Simulation summary

Crystal, Space group, System, Functional, Remark, Result
UNi2Al3, "P6/mmm, hexagonal", -, MACE-MPA-0 (machine-learned potential), not the ground state, wavenumber of the lowest-lying optical phonon at the Brillouin zone centre (negative if imaginary) 113.5 cm-1
Sc4LiCu2Zn, R-3m, -, GGA-PBEsol, -, wavenumber of the lowest-lying optical phonon at the Brillouin zone centre (negative if imaginary) 78.88 cm-1
Li4UO5, "I4/m, tetragonal", "(001) biaxial strain, ε∥ = +2.25%, ε⊥ = 0", GGA-PBEsol, -, wavenumber of the lowest-lying optical phonon at the Brillouin zone centre (negative if imaginary) 123.3 cm-1; average high-frequency dielectric constant 4.222; isotropically averaged refractive index n(λ → ∞) 2.055; Δn (ne − no) 0.076
VCu7, "Fm-3m, cubic", -, GGA-PBEsol, -, wavenumber of the lowest-lying optical phonon at the Brillouin zone centre (negative if imaginary) 105.0 cm-1
Pb5Se4Te, "P-6m2, hexagonal", -, PET-OMat-S (machine-learned potential), -, wavenumber of the lowest-lying optical phonon at the Brillouin zone centre (negative if imaginary) -27.00 cm-1
Zr3GaC, "Pm-3m, cubic", -, HSE, -, wavenumber of the lowest-lying optical phonon at the Brillouin zone centre (negative if imaginary) 117.6 cm-1
Ni2Au2Sn3, Amm2, -, PET-OMat-S (machine-learned potential), -, wavenumber of the lowest-lying optical phonon at the Brillouin zone centre (negative if imaginary) 16.71 cm-1
SrAuSe2, C2/m, -, MACE-MPA-0 (machine-learned potential), -, wavenumber of the lowest-lying optical phonon at the Brillouin zone centre (negative if imaginary) 20.01 cm-1
LuGaCl6, "C2, monoclinic", -, PET-MAD-S 1.6+D3(BJ) (machine-learned potential), -, wavenumber of the lowest-lying optical phonon at the Brillouin zone centre (negative if imaginary) 54.92 cm-1
Sr2CaPBi, "P4/mmm, tetragonal", -, GGA-PBEsol, -, wavenumber of the lowest-lying optical phonon at the Brillouin zone centre (negative if imaginary) -32.62 cm-1
Al5Ga3Sb4As4, "Cm, monoclinic", -, PET-MAD-S 1.6 (machine-learned potential), -, wavenumber of the lowest-lying optical phonon at the Brillouin zone centre (negative if imaginary) 46.30 cm-1
Ba2Y2O5, "C2/m, monoclinic", -, MACE-MPA-0 (machine-learned potential), -, wavenumber of the lowest-lying optical phonon at the Brillouin zone centre (negative if imaginary) 80.54 cm-1
Cu2InBO4, I-4, -, SevenNet-0 (machine-learned potential), -, wavenumber of the lowest-lying optical phonon at the Brillouin zone centre (negative if imaginary) -67.19 cm-1
TaCoSi, "F-43m, cubic", -, GGA-PBEsol, -, wavenumber of the lowest-lying optical phonon at the Brillouin zone centre (negative if imaginary) 270.9 cm-1
Mg2Co5O7, "Imm2, orthorhombic", -, PET-OMat-S (machine-learned potential), -, wavenumber of the lowest-lying optical phonon at the Brillouin zone centre (negative if imaginary) 60.23 cm-1
K2N2F, C2/m, -, PET-MAD-S 1.6 (machine-learned potential), -, wavenumber of the lowest-lying optical phonon at the Brillouin zone centre (negative if imaginary) 115.2 cm-1
CBrN, "P4/nmm, tetragonal", under 0.5 GPa pressure, LDA, -, wavenumber of the lowest-lying optical phonon at the Brillouin zone centre (negative if imaginary) 71.10 cm-1
Zn2GeVAs4, "I-42m, tetragonal", -, MACE-MPA-0 (machine-learned potential), not the ground state, wavenumber of the lowest-lying optical phonon at the Brillouin zone centre (negative if imaginary) 56.68 cm-1
4H-GeC, "P6_3mc, hexagonal", uniaxially strained by -4.5% along [0001], r²SCAN, -, wavenumber of the lowest-lying optical phonon at the Brillouin zone centre (negative if imaginary) 122.4 cm-1; average high-frequency dielectric constant 7.426; isotropically averaged refractive index n(λ → ∞) 2.725; Δn (ne − no) -0.073
TiCo5, "Cm, monoclinic", -, EAM (force field), -, wavenumber of the lowest-lying optical phonon at the Brillouin zone centre (negative if imaginary) 88.30 cm-1
Ag2CdBr2I2, "P1, triclinic", -, GFN1-xTB (tight binding), -, wavenumber of the lowest-lying optical phonon at the Brillouin zone centre (negative if imaginary) 36.51 cm-1
Pd2PtC2, "C2, monoclinic", -, PET-OMat-S (machine-learned potential), -, wavenumber of the lowest-lying optical phonon at the Brillouin zone centre (negative if imaginary) 59.60 cm-1
HgZnSSe, "R3m, rhombohedral", under biaxial strain of -3% in the (0001) plane, Stillinger-Weber (force field), -, wavenumber of the lowest-lying optical phonon at the Brillouin zone centre (negative if imaginary) 74.17 cm-1
LuAuTe2, "R-3m, rhombohedral", -, GGA-PBEsol, -, wavenumber of the lowest-lying optical phonon at the Brillouin zone centre (negative if imaginary) 15.50 cm-1
MgBeZn2S4, "I-42m, tetragonal", -, GGA-PBEsol, -, wavenumber of the lowest-lying optical phonon at the Brillouin zone centre (negative if imaginary) 106.6 cm-1; average high-frequency dielectric constant 5.404; isotropically averaged refractive index n(λ → ∞) 2.325; Δn (ne − no) -0.012
Zr2MoSiC4, P3m1, -, MACE-MPA-0 (machine-learned potential), -, wavenumber of the lowest-lying optical phonon at the Brillouin zone centre (negative if imaginary) 61.95 cm-1
TiNi3AlGa, Pmm2, -, PET-OMat-S (machine-learned potential), doubtful, wavenumber of the lowest-lying optical phonon at the Brillouin zone centre (negative if imaginary) 102.9 cm-1
IrMoO5, "Amm2, orthorhombic", -, PET-OMat-S (machine-learned potential), -, wavenumber of the lowest-lying optical phonon at the Brillouin zone centre (negative if imaginary) 61.87 cm-1
KLaHf2O6, "P4/mmm, tetragonal", -, GGA-PBEsol, -, wavenumber of the lowest-lying optical phonon at the Brillouin zone centre (negative if imaginary) -58.56 cm-1
Cr7Ga, "I4/mmm, tetragonal", -, r²SCAN, doubtful, wavenumber of the lowest-lying optical phonon at the Brillouin zone centre (negative if imaginary) 164.6 cm-1
LaAg2Sn2, "I4/mmm, tetragonal", -, PET-OMat-S (machine-learned potential), -, wavenumber of the lowest-lying optical phonon at the Brillouin zone centre (negative if imaginary) 22.26 cm-1
KCaBi, "P4/nmm, tetragonal", -, optB88-vdW, -, wavenumber of the lowest-lying optical phonon at the Brillouin zone centre (negative if imaginary) 55.35 cm-1